DFT results

We ran r2SCAN molecular dynamics on a recoiling Al atom in AlF3 (α-AlF3 structure, bonded to 6 F, 176-atom cell at 0 K, kicked along [0.3 0.7 -1 0.59], 9° from pointing at a bonded neighbour, on a line that passes 0.3 Å from the F atom 1.8 Å ahead) (remark: not checked against measurements; from the kinematics of one head-on collision with a free atom) and found that its minimum H ion energy to give the threshold recoil (for any lasting damage) is 464 eV, its minimum He ion energy to give the threshold recoil (for any lasting damage) is 143 eV, its minimum B ion energy to give the threshold recoil (for any lasting damage) is 79.0 eV, its minimum F ion energy to give the threshold recoil (for any lasting damage) is 66.5 eV, its minimum Ar ion energy to give the threshold recoil (for any lasting damage) is 67.0 eV and its minimum As ion energy to give the threshold recoil (for any lasting damage) is 82.8 eV.

When a struck Al lattice atom in cubic AlSb (F-43m, #216) (PKA coordinated by 4 Sb, 144-atom supercell, 0 K, recoil direction [-1 0.15 0.55], 46° from the direction to a bonded neighbor, impact parameter 1.2 Å with the Sb atom 5.0 Å ahead) is calculated with r2SCAN molecular dynamics (remark: not checked against measurements; from the kinematics of one head-on collision with a free atom), the minimum H ion energy to give the threshold recoil (for any lasting damage) is 142 eV, the minimum He ion energy to give the threshold recoil (for any lasting damage) is 43.8 eV, the minimum B ion energy to give the threshold recoil (for any lasting damage) is 24.1 eV, the minimum F ion energy to give the threshold recoil (for any lasting damage) is 20.3 eV, the minimum Ar ion energy to give the threshold recoil (for any lasting damage) is 20.5 eV and the minimum As ion energy to give the threshold recoil (for any lasting damage) is 25.3 eV.

When a recoiling P atom in GaP (F-43m) (bonded to 4 Ga, 144-atom cell at 0 K, kicked along [-0.08 -1 -0.75], 33° from pointing at a bonded neighbour, on a line that passes 0.6 Å from the P atom 3.8 Å ahead) is calculated with r2SCAN molecular dynamics (remark: not checked against measurements; from the kinematics of one head-on collision with a free atom), the minimum H ion energy to give the threshold recoil (for any lasting damage) is 161 eV, the minimum He ion energy to give the threshold recoil (for any lasting damage) is 48.6 eV, the minimum B ion energy to give the threshold recoil (for any lasting damage) is 25.7 eV, the minimum F ion energy to give the threshold recoil (for any lasting damage) is 20.9 eV, the minimum Ar ion energy to give the threshold recoil (for any lasting damage) is 20.0 eV and the minimum As ion energy to give the threshold recoil (for any lasting damage) is 23.8 eV.

When a struck O lattice atom in GaInO4Zn (layered, Ga/Zn-ordered, axes b < a < c, PKA bonded to 1 Ga and 3 In, 182-atom supercell, 0 K, recoil ~3° off [001], 56° from the closest bond direction, impact parameter 1.7 Å to the O atom 4.5 Å ahead) is calculated with r2SCAN molecular dynamics (remark: this method missed its lab check in oxides; may be off, as a trajectory didn't conserve energy well; from the kinematics of one head-on collision with a free atom), the minimum H ion energy to give the threshold recoil (for any lasting damage) is 67.3 eV, the minimum He ion energy to give the threshold recoil (for any lasting damage) is 23.4 eV, the minimum B ion energy to give the threshold recoil (for any lasting damage) is 15.6 eV, the minimum F ion energy to give the threshold recoil (for any lasting damage) is 15.1 eV, the minimum Ar ion energy to give the threshold recoil (for any lasting damage) is 18.4 eV and the minimum As ion energy to give the threshold recoil (for any lasting damage) is 25.9 eV.